{"compound": "addition reaction WO2Cl2 + SiH2Cl2 → WO(SiH2ClO)Cl3 in the gas phase", "method": "CCSD(T)//ωB97X-D3(BJ)", "remark": "not checked against measurements; its basis overbinds saddles with such heavy atoms, so the barrier is probably too low", "activation enthalpy ΔH‡ at 298 K for the singlet pathway from isolated reactants [kJ/mol]": 51.6}
{"compound": "C2H2 on amorphous Al2O3 with 7.2 OH/nm²", "system": "coverage 0.90 per nm², reacted: C2H3O (with OH from the surface, on Al)", "method": "ωB97M-V//r2SCAN+rVV10", "remark": "not checked against measurements; one small patch, and a learned potential made the glass; the surface is metastable, as it has a lower form; other products may be lower", "reactive chemisorption energy, gas-phase reference (negative = exothermic) [eV]": -0.67}